DFT results

fluorinated β-Ga₂O₃(010) with 11.6×10¹⁴ F/cm², ligand transfer F* + Htfac → tfac* + HF (tfac = trifluoroacetylacetonate), which hands tfac to a top Ga atom (originally bonded to 3 F and 2 O), 1.37 nm² supercell | r2SCAN+rVV10 (remark: the surface is metastable, as it has a lower form) | product-state length of the new O-Ga bond 1.90 angstrom